Computed values

Within EAM (force field), the monoclinic Al3Ag4 (100) surface in C2/m (11.0 Å film) is found to have a surface energy per unit area of 1.02 J/m^2. The (10-10) surface of Y3NiIn3Sn2 in P-62m (13.0 Å film) was studied in PBEsol, where its surface energy per unit area equals 0.88 J/m^2. the hexagonal Ga3PdLa3Ge2 (10-10) surface in P-62m (12.5 Å film) was studied in HSE06 (remark: doubtful: it includes the strain energy of another functional's geometry), where its surface energy per unit area equals 0.86 J/m^2. The (100) surface of orthorhombic magnesium selenite (MgSeO3) in Pnma (5.9 Å film) was studied in PBEsol, where its surface energy per unit area equals 0.61 J/m^2. the tetragonal Zn2La3 (101) surface in I4/mmm (7.3 Å film) was studied in LDA (remark: doubtful: it includes the strain energy of another functional's geometry), where its surface energy per unit area equals 1.10 J/m^2. Within HSE03, the (10-10) surface of MgScPt in P-62m (18.4 Å film) (remark: doubtful: it includes the strain energy of another functional's geometry) is found to have a surface energy per unit area of 1.27 J/m^2. the orthorhombic PdCrAs (010) surface in Pnma (3.8 Å film) was studied in r2SCAN+rVV10, where its surface energy per unit area equals 1.36 J/m^2. Within MACE-MPA-0 (machine-learned potential), the tetragonal Pt3Co (100) surface in I4/mmm (7.6 Å film) is found to have a surface energy per unit area of 2.05 J/m^2.